DFT results

At the harmonic transition-state theory on r2SCAN+rVV10//rev-vdW-DF2 level, the reaction SiHOC(CH3)(CHC(CH3)(O))* → SiOC(CH3)(CHC(CH3)(O))* + H* on Ru(0001) (remark: the same calculation in rev-vdW-DF2 missed its lab check on barriers) shows a 200 °C forward rate constant, log10(k/s⁻¹) of 12.1, a 300 °C forward rate constant, log10(k/s⁻¹) of 12.3, a 400 °C forward rate constant, log10(k/s⁻¹) of 12.5 and a common logarithm of the rate constant of the back reaction in s⁻¹ per site, at 300 °C and unit coverages of 10.4. At the B2GP-PLYP-D3(BJ)//ωB97X-D3(BJ) level, gaseous SiCl4 (name: silicon tetrachloride) (remark: not checked against measurements) shows a VDE (anion) of 2.80 eV. At the harmonic transition-state theory on optB88-vdW//rev-vdW-DF2 level, the reaction CH3CH2C(O)CCCHCHCH* + O* → CH3CH2C(O)CCCHCHC* + OH* on Mo(321) (remark: the same calculation in rev-vdW-DF2 missed its lab check on barriers) shows a log₁₀(k1/s⁻¹), forward step, per site with θ = 1 for each adsorbed reactant, T = 200 °C of -1.2, a log₁₀(k1/s⁻¹), forward step, per site with θ = 1 for each adsorbed reactant, T = 300 °C of 1.3, a log₁₀(k1/s⁻¹), forward step, per site with θ = 1 for each adsorbed reactant, T = 400 °C of 3.1 and a common logarithm of the rate constant of the back reaction in s⁻¹ per site, at 300 °C and unit coverages of 3.1. According to transition-state theory on ωB97M-V//r2SCAN+rVV10, the ligand transfer F* + SiCl4 → Cl* + SiFCl3, which hands Cl to a top Si atom (originally bonded to 3 O and 1 F) on am-SiO2 with 4.1 F per nm² of surface (1.45 nm² surface cell) (remark: r2SCAN+rVV10 missed its lab check on barriers; one patch of a glass that a learned potential made) has a log10 of the gas-surface reaction rate per open site in s⁻¹ at 1 Torr and 150 °C, gas phase as the initial state of -18.8, a log10 of the gas-surface reaction rate per open site in s⁻¹ at 1 Torr and 250 °C, gas phase as the initial state of -15.0, a log10 of the gas-surface reaction rate per open site in s⁻¹ at 1 Torr and 350 °C, gas phase as the initial state of -12.4, a base-10 logarithm of the forward rate constant in s⁻¹ at 150 °C, with the adsorbed state as the initial state of -13.9, a base-10 logarithm of the forward rate constant in s⁻¹ at 250 °C, with the adsorbed state as the initial state of -9.0 and a base-10 logarithm of the forward rate constant in s⁻¹ at 350 °C, with the adsorbed state as the initial state of -5.7. According to LDA, wurtzite-type AlN with zinc substituted on 4.17% and silicon on 4.17% of the cation sites (stress-free, single Al44Zn2Si2N48 special quasirandom structure, collective polarization reversal through the hexagonal-BN-like intermediate) (remark: not checked against measurements) has an activation barrier for ferroelectric switching of 218.0 meV per formula unit, an E_reversed − E_initial (dopants fixed in place) of 0.7 meV per formula unit and a c-axis spontaneous polarization, half the polarization change on switching of 137.1 μC/cm². At the RPBE level, an adsorbed copper cluster of 5 atoms on clean TiN(100) (not reacted with the substrate) (remark: the same calculation in r2SCAN+rVV10 missed its lab check; the flat form isn't level) shows an energy of the heaped or upright form less the flat-lying form of -0.24 eV. According to B3LYP-D4/C-PCM, the second intermediate along the pathway by which H3PO4 breaks the In–O bond of In(OH)2(H2O)-OIn(OH)2(H2O) (a cluster representing In2O3) in water (3 further explicit waters, etchant at 1 mol/L, a path on which the metal first binds the new group; at this point: with the bond whole and a new group other than water on the metal) has an In(central)–O(leaving) bond length of 2.198 Å. At the PBE0-D3(BJ) level, the gas-phase reaction Al(OH) → Al + OH shows a reactant Al-O distance to the leaving group of 1.678 Å, a total Wiberg-Mayer bond index to the leaving ligand of 0.96, a relaxed force constant of the bond that breaks of 264 N/m, a Bader charge of the leaving ligand in the reactant of -0.89 e and an electronic dissociation energy to unrelaxed fragments of 531 kJ mol⁻¹. According to RPBE, a Si dangling bond (three O back bonds) near the SiO2/Si(001) interface (model 4) (3.3 Å into the amorphous SiO2 from interface 1, total charge 0, reaction: Si• + H2 → Si-H + H) (remark: one path at one site in one model; the products have a lower arrangement; the same calculation in HSE06 missed its lab check) has a reverse activation energy of 0.18 eV and a ΔE = E_final − E_initial of 0.44 eV. At the LAK on r2SCAN geometries level, an In atom (bonded to 5 O; to 6 O without the defect; 2.44 Å from the defect) at an O vacancy holding one H (charge +1; as H on metal; the missing O was bonded to 2 In and 1 Ga; nearest metals Ga at 1.9 Å, In at 2.2 Å, In at 2.4 Å, Ga at 3.0 Å and Ga at 3.4 Å) in a-InGaO (In:Ga = 1:2) (remark: such values missed their lab check, which had only other elements; a learned potential made the glass) shows a QCC C_Q for In-115 of -112 MHz. At the binary-encounter-Bethe (BEB) theory on Hartree-Fock orbitals with an ωB97M-V threshold level, gaseous Hf(CF3)Cl3 (name: trichloro(trifluoromethyl)hafnium) (remark: not checked against measurements; Hartree-Fock's electronic state may differ from DFT's) shows a Maxwell-averaged electron ionisation rate coefficient ⟨σv⟩ at Te = 2 eV of 1.2e-16 m³/s, a Maxwell-averaged electron ionisation rate coefficient ⟨σv⟩ at Te = 3 eV of 1.5e-15 m³/s, a Maxwell-averaged electron ionisation rate coefficient ⟨σv⟩ at Te = 5 eV of 1.3e-14 m³/s and a Maxwell-averaged electron ionisation rate coefficient ⟨σv⟩ at Te = 10 eV of 8.7e-14 m³/s. According to PBEsol on rescaled r2SCAN geometries (VASP), substitutional B on the Si site at the (111) intrinsic stacking fault in carborundum (space group F-43m) (defect charge of -1) (remark: not checked against measurements; uncertain by about 0.01 eV from the potential step across the fault) has a dopant segregation energy at the site closest to the fault plane, taken from the side of the polar fault with the lower dopant energy, negative values meaning segregation is favored of 0.124 eV and a minimum segregation energy over sites near the planar fault, for the side of the polar fault on which the defect has the lower energy, negative if bound to the fault of -0.004 eV. According to ωB97M-V//r2SCAN+rVV10, the reaction O-H* + Hf(OtBu)4 → O-Hf(OtBu)3* + tBuOH (Hf(OtBu)4 = tetrakis(tert-butoxo)hafnium) at a full inhibitor layer of acetic acid (bound by AcOH + OH* → C2H3O2* + H2O; 6.7 per nm²), less one molecule per cell, on a-HfO2 with a surface OH coverage of 6.7 per nm² (1.19 nm² supercell) (remark: not checked against measurements; a higher saddle may lie on the way; a surface atom is drawn up, over an unknown barrier; an unconfirmed saddle; one patch of a glass that a learned potential made) has an energy of the transition state with respect to the separated reactants of -0.25 eV and a transition-state energy difference between the inhibited and uninhibited surfaces (inhibited − uninhibited, each at its best site) of 1.87 eV. At the optB88-vdW//rev-vdW-DF2 level, SiCl3CH3* → CH3* + SiCl3* on Ir(111) (remark: not checked against measurements) shows an energy of reaction with all species adsorbed separately of -0.99 eV. At the RPBE//rev-vdW-DF2 level, SiO on the Mo/Si-terminated (110) surface of tetragonal MoSi2 (remark: the same calculation in rev-vdW-DF2 missed its lab check on binding energies) shows a harmonic Gibbs free energy of adsorption at 10 Pa and 200 °C of -0.46 eV, a harmonic Gibbs free energy of adsorption at 10 Pa and 300 °C of -0.21 eV and a harmonic Gibbs free energy of adsorption at 10 Pa and 400 °C of 0.05 eV. According to r2SCAN, an O atom (bonded to 2 In and 1 Zn; to 3 In and 1 Zn without the defect; 2.79 Å from the defect) at an O vacancy (charge 0; the missing O was bonded to 3 In and 1 Ga; nearest metals Ga at 1.8 Å, In at 2.0 Å, In at 2.4 Å, In at 2.5 Å and Ga at 3.5 Å) in non-crystalline In–Ga–Zn oxide with [In]:[Ga]:[Zn] = 2:1:2 (remark: such values missed their lab check; a learned potential made the glass) has a ¹⁷O C_Q of 4.09 MHz and an EFG asymmetry parameter η of 0.68.